DFT results

With r2SCAN meta-GGA, we obtain for ScAg2Al5 (No. 51) a crystallographic density D_x of 4.89 g/cm3, a decomposition energy ΔE_d (compound minus competing phases) of 28 meV per atom, a cohesion energy of 3.70 eV atom⁻¹ and a D(E_F) of 0.26 per eV per atom.

Calculations on Zr3CoSi3 (No. 63) with r2SCAN meta-GGA yield a crystallographic density D_x of 6.06 g/cm3, a decomposition energy ΔE_d (compound minus competing phases) of 12 meV per atom, a cohesion energy of 6.02 eV atom⁻¹ and a D(E_F) of 0.30 per eV per atom.

With r2SCAN meta-GGA, we obtain for Cs2CuAlCl5F (No. 2) a crystallographic density D_x of 2.78 g/cm3, a decomposition energy ΔE_d (compound minus competing phases) of 52 meV per atom and a cohesion energy of 3.66 eV atom⁻¹.

Calculations on BaNb16V9Cr12Si8 (No. 187) with r2SCAN meta-GGA yield a crystallographic density D_x of 6.87 g/cm3, a decomposition energy ΔE_d (compound minus competing phases) of 121 meV per atom, a cohesion energy of 5.17 eV atom⁻¹ and a D(E_F) of 0.55 per eV per atom.